monoclinic FeVTe$_{2}$ (P2$_{1}$/c) by DFT-r2SCAN => density 5.98 g/cm³, energy above competing phases 29 meV/atom, cohesive energy 3.85 eV/atom